- amorphous InGaZnO4 with 6.9 OH per nm², C atom (bonded to 3 F and C; one of 2 alike) of intact adsorbed hexafluoroacetylacetone (enol), coverage 0.86 per nm²: r2SCAN on r2SCAN+rVV10 geometries (remark: one small patch, and a learned potential made the glass; the surface is metastable, as it has a lower form; at best metastable, as a reacted form is lower; a bond of the surface opens) Q_Bader of C (ground state) 1.84 e, Bader atomic charge q(C) in the core-hole final state, hole charge counted 0.91 e, adsorbate's uptake of Bader electrons in response to core ionisation (overstates the charge transfer) 0.18
- dried amorphous SiO2 substrate with exposed, strained silicon sites and 1.4 × 10¹⁴ free OH groups per cm², C atom (bonded to 3 H and C) of intact adsorbed acetic acid, surface concentration Γ = 0.69 nm⁻²: r2SCAN on r2SCAN+rVV10 geometries (remark: one small patch, and a learned potential made the glass; the surface is metastable, as it has a lower form; at best metastable, as a reacted form is lower) Q_Bader of C (ground state) -0.01 e, Bader atomic charge q(C) in the core-hole final state, hole charge counted -1.10 e, adsorbate's uptake of Bader electrons in response to core ionisation (overstates the charge transfer) 0.10
- Al2O3 (amorphous, 7.2 surface OH per nm²), C atom (bonded to 2 H, O and C) of intact adsorbed BuOH, surface concentration Γ = 0.90 nm⁻²: r2SCAN on r2SCAN+rVV10 geometries (remark: one small patch, and a learned potential made the glass; the surface is metastable, as it has a lower form) Q_Bader of C (ground state) 0.43 e, Bader atomic charge q(C) in the core-hole final state, hole charge counted -0.61 e, adsorbate's uptake of Bader electrons in response to core ionisation (overstates the charge transfer) 0.11
- clean monoclinic HfO2(-111) slab, C atom (bonded to 3 H and C; 1.8 Å above the adsorbate-free surface's top heavy atom) of intact adsorbed GaEt3, surface concentration Γ = 0.76 nm⁻²: r2SCAN on r2SCAN+rVV10 geometries Q_Bader of C (ground state) 0.06 e, Bader atomic charge q(C) in the core-hole final state, hole charge counted -1.10 e, adsorbate's uptake of Bader electrons in response to core ionisation (overstates the charge transfer) 0.11
- 1 ML H(fcc)/Ru(0001), C atom (in C3H2CoNO4; bonded to O and Co; one of 3 alike) of reacted Co(CO)3(NO) (turned into C3HCoNO4 (with H from the slab, on H and Ru)), surface concentration Γ = 0.99 nm⁻²: r2SCAN on r2SCAN+rVV10 geometries (remark: other products may be lower) Q_Bader of C (ground state) 1.00 e, Bader atomic charge q(C) in the core-hole final state, hole charge counted 0.34 e, adsorbate's uptake of Bader electrons in response to core ionisation (overstates the charge transfer) 0.89, difference between the highest and lowest initial-state C 1s shifts of like atoms 0.34 eV
- gaseous tetraisopropoxotitanium (Ti(OiPr)4), C atom (bonded to 3 H and C; one of 8 alike), molecule in isolation: r2SCAN on r2SCAN+rVV10 geometries Q_Bader of C (ground state) 0.03 e, Bader atomic charge q(C) in the core-hole final state, hole charge counted -1.11 e, difference between the highest and lowest initial-state C 1s shifts of like atoms 0.27 eV
- gaseous bis(cyclopentadienyl)dimethylhafnium (HfCp2Me2), C atom (bonded to H, 2 C and Hf; one of 10 alike), molecule in isolation: r2SCAN on r2SCAN+rVV10 geometries Q_Bader of C (ground state) -0.20 e, Bader atomic charge q(C) in the core-hole final state, hole charge counted -1.28 e, difference between the highest and lowest initial-state C 1s shifts of like atoms 0.11 eV
- gaseous tris(dimethylamido)(methyl)tin (SnMe(NMe2)3), C atom (bonded to 3 H and Sn), isolated molecule: r2SCAN on r2SCAN+rVV10 geometries Q_Bader of C (ground state) -0.38 e, Bader atomic charge q(C) in the core-hole final state, hole charge counted -1.22 e
- Ir(111), with a quarter layer of O in fcc hollows (2×2), C atom (in C2H5; bonded to 3 H and C) of reacted AlEt3 (split into C4H10Al (on Ir and O) and C2H5 (on O)), coverage 0.98 per nm²: r2SCAN on r2SCAN+rVV10 geometries (remark: other products may be lower) Q_Bader of C (ground state) 0.06 e, Bader atomic charge q(C) in the core-hole final state, hole charge counted -1.10 e, adsorbate's uptake of Bader electrons in response to core ionisation (overstates the charge transfer) 0.43
- bare β-Si3N4(0001), C atom (bonded to 3 H and N; one of 2 alike) of intact adsorbed HNMe2, coverage 0.67 per nm²: r2SCAN on r2SCAN+rVV10 geometries (remark: the surface is metastable, as it has a lower form) Q_Bader of C (ground state) 0.22 e, Bader atomic charge q(C) in the core-hole final state, hole charge counted -0.78 e, adsorbate's uptake of Bader electrons in response to core ionisation (overstates the charge transfer) 0.16
- gaseous butylphosphonic acid (BuPO3H2), C atom (bonded to 2 H and 2 C; C-C 1.52 to 1.53 Å), molecule in isolation: r2SCAN on r2SCAN+rVV10 geometries Q_Bader of C (ground state) 0.06 e, Bader atomic charge q(C) in the core-hole final state, hole charge counted -1.05 e
- Si(100)-(2×1), with one OH and one H on each dimer, and every OH on the same side of the row, C atom (in C2H4O2; bonded to 2 O and C, and to Si of the surface) of reacted acetic acid (inserted into a surface Si-Si bond), coverage 0.85 per nm²: r2SCAN on r2SCAN+rVV10 geometries (remark: other products may be lower) Q_Bader of C (ground state) 0.45 e, Bader atomic charge q(C) in the core-hole final state, hole charge counted -0.26 e, adsorbate's uptake of Bader electrons in response to core ionisation (overstates the charge transfer) 0.37
- Mo(110), with half a layer of O in threefold hollows (2×1), C atom (in C2H6N; bonded to 3 H and N; one of 2 alike) of reacted ZrCp(NMe2)3 (split into C9H17N2Zr (on Mo and O) and C2H6N (on Mo)), coverage 0.89 per nm²: r2SCAN on r2SCAN+rVV10 geometries (remark: other products may be lower) Q_Bader of C (ground state) 0.37 e, Bader atomic charge q(C) in the core-hole final state, hole charge counted -0.75 e, adsorbate's uptake of Bader electrons in response to core ionisation (overstates the charge transfer) 0.51, difference between the highest and lowest initial-state C 1s shifts of like atoms 0.14 eV
- (111) surface of TiN with a full oxygen overlayer where the next nitrogen layer would lie and hydrogen on every third oxygen atom, C atom (bonded to 3 H and N; one of 2 alike) of intact adsorbed HNMe2, surface concentration Γ = 1.08 nm⁻²: r2SCAN on r2SCAN+rVV10 geometries (remark: an idealized termination; at best metastable, as a reacted form is lower; the hole is probably overscreened in this small cell) Bader atomic charge q(C) in the core-hole final state, hole charge counted -0.86 e, adsorbate's uptake of Bader electrons in response to core ionisation (overstates the charge transfer) 0.59